Calculated properties

D03 Fe₃Ga
functional: WC
ΔE_f: -0.1 eV/atom

orthorhombic Pd₅Sn (Cmmm, #65)
functional: LAK
ΔE_f: -0.3 eV/atom

rhombohedral Ta₃Nb₃Te₂ (R3̄, #148), 2 + 2 superlattice
functional: HSE
mean density of states in a window of roughly ±0.4 eV centred on E_F: 0.420 states/eV per atom

orthorhombic BaAu₂AlGa (Pmm2, #25), 1 + 1 superlattice
functional: MACE-MPA-0 (machine-learned potential)
ΔE_f: -0.6 eV/atom

CdZn2Sb2 (P-3m1)
functional: WC
mean density of states in a window of roughly ±0.4 eV centred on E_F: 0.296 states/eV per atom

orthorhombic CrFeIrPt (Pmm2, #25), 1 + 1 superlattice
functional: r²SCAN
remark: not the ground state
mean density of states in a window of roughly ±0.4 eV centred on E_F: 0.892 states/eV per atom
degree of spin polarisation around E_F: 20.46 %
largest on-site spin moment: 3.323 μB

trigonal PbMgSnTe₃ (P3m1, #156)
functional: GGA-PBEsol
volume: 30 Å^3/atom

rhombohedral Cd₃MgSe₂S₂ (R3m, #160), 4 + 4 superlattice
functional: GGA-PBEsol
calculated E_gap: 0.7 eV

CrB-type YGe
functional: HSE
volume: 23 Å^3/atom

monoclinic Ir₂NiPtCu₆ (Pm, #6)
functional: r²SCAN
mean density of states in a window of roughly ±0.4 eV centred on E_F: 0.684 states/eV per atom

tetragonal Fe₃Pd₂Pt₂Ni (P4/nmm, #129), 2 + 2 superlattice
functional: rVV10
volume: 14 Å^3/atom

TiFe2Ga (P4/mmm)
functional: r²SCAN
remark: doubtful: it relaxed to a cell whose proportions differ from the given one's by over 8%
bulk modulus K: 127 GPa

rhombohedral CsKRbAu₃As₂ (R3m, #160), 1 + 1 superlattice
functional: OFR2
harmonic average of the effective mass of holes over crystal directions: 0.592 mₑ

Mg₂Ga₂S₅, isolated sheet, two layers, parallel, S over Ga
functional: HISS
calculated direct band gap: 3.010 eV

rhombohedral Y₂CSe (R3m, #160)
functional: GW (G0W0 from PBE)
calculated E_gap: 0.7 eV

orthorhombic YSn (Cmcm, #63)
functional: HSE
volume: 27 Å^3/atom